Simulation summary

[PBEsol] lead zirconate titanate 50/50 (Pb2ZrTiO6) (space group Amm2): formation energy from the elements = -2.44 eV per atom
[PBE] NbTl6AsSe8 (space group P-43m): formation energy from the elements = -0.41 eV per atom
[PBE+D3(BJ)] Sb4S3Te3 (space group Cm), 2D form, number of layers: 1: formation energy from the elements = -0.13 eV per atom
[PBEsol] Ni2GeSi (space group Pmc21): formation energy from the elements = -0.47 eV per atom